Simulation summary

- PdSiS2Se (No. 12), P dopant on a Se site, site fraction 1/6: SOGGA net spin magnetisation per cell 0.999 μ_B, max. atomic spin moment m_s 0.231 μ_B
- MgNaSO4F (No. 15), neutral S monovacancy, 32 atoms/cell: DFT-r2SCAN net spin magnetisation per cell 6 μ_B, max. atomic spin moment m_s 1.295 μ_B, median of the optical transition energies 10.54 eV
- MnCsTe2 (No. 2), Mg dopant on a Mn site, site fraction 1/8: PBE0 net spin magnetisation per cell 3 μ_B, max. atomic spin moment m_s 4.211 μ_B
- CoAl2TeO8 (Cmmm), neutral Co-on-Al antisite, 24-atom cell: DFT-r2SCAN (remark: doubtful) net spin magnetisation per cell 2 μ_B, max. atomic spin moment m_s 0.652 μ_B
- LiRaFeF6 (P312), neutral Ra interstitial, 27-atom cell: DFT-PBEsol net spin magnetisation per cell 13 μ_B, max. atomic spin moment m_s 3.681 μ_B
- AgInTe2 (I-42d), Sb substituting for Te, 1 in 16: DFT-PBEsol (remark: doubtful) net spin magnetisation per cell 0.418 μ_B, max. atomic spin moment m_s 0.071 μ_B
- ilmenite-type ZnGeO3 (R-3), Mn substituting for Ge, 1 in 8: DFT-r2SCAN net spin magnetisation per cell 3 μ_B, max. atomic spin moment m_s 2.633 μ_B
- alpha-PbO2 (Pbcn), Fe substituting for Pb, 25% Fe: DFT-r2SCAN net spin magnetisation per cell 2.078 μ_B, max. atomic spin moment m_s 1.795 μ_B
- Ga7P4As3 (No. 8), neutral Ga monovacancy (site 6 of 7), 42 atoms/cell: DFT-r2SCAN (remark: doubtful: the moment doesn't fit the electron count, so bands are partly filled on this k-mesh) net spin magnetisation per cell 1.667 μ_B, max. atomic spin moment m_s 0.297 μ_B
- ZnAg2SiO4 (No. 7), Ru dopant on an Ag site (site 2 of 2), 25% Ru-doped: DFT-PBEsol net spin magnetisation per cell 3 μ_B, max. atomic spin moment m_s 1.724 μ_B
- AlCoMn2 (No. 216), As dopant on a Co site, site fraction 1/8: DFT-r2SCAN (remark: doubtful: the run may have ended in a false, metastable or unconverged electronic or spin state) net spin magnetisation per cell 69.94 μ_B, max. atomic spin moment m_s 3.909 μ_B
- Sr2As (I4/mmm), Ge substituting for As, 1 in 10: DFT-r2SCAN net spin magnetisation per cell 1 μ_B, max. atomic spin moment m_s 0.060 μ_B